We ran r2SCAN on MnTi2O6 in Pnnm, no. 58 and found that its magnetization M is 0.00 μ_B/atom. We ran r2SCAN+U on Rh2W3O12 in R-3, no. 148 and found that its magnetization M is 0.00 μ_B/atom. When BiGeTe2I in R3m is calculated with r2SCAN+D4, the magnetization M is 0.00 μ_B/atom. We ran r2SCAN+U on K3Mn2Si2O8 in P-4, no. 81 and found that its magnetization M is 0.00 μ_B/atom. When Li3Au4 in R-3, no. 148 is calculated with r2SCAN, the magnetization M is 0.00 μ_B/atom. We ran PBEsol on Ti2CN in R-3m, no. 166 and found that its magnetization M is 0.00 μ_B/atom. We ran r2SCAN+rVV10 on Sn9Te8 in P4/m, no. 83 and found that its magnetization M is 0.00 μ_B/atom. We ran HSE06 on NaNbN2 in P2/c, no. 13 and found that its magnetization M is 0.00 μ_B/atom. We ran r2SCAN on Na5Nd4Au(BO3)6 in Cm, no. 8 (remark: 4f moments left out) and found that its magnetization M is 0.00 μ_B/atom. When MgGeV2O8 in P-4, no. 81 is calculated with HSE06, the magnetization M is 0.00 μ_B/atom. We ran r2SCAN on Tl2BaLa2O7 in P42/mnm, no. 136 and found that its magnetization M is 0.00 μ_B/atom. We ran r2SCAN+rVV10 on K3Al12O4N10 in P-42m, no. 111 and found that its magnetization M is 0.00 μ_B/atom.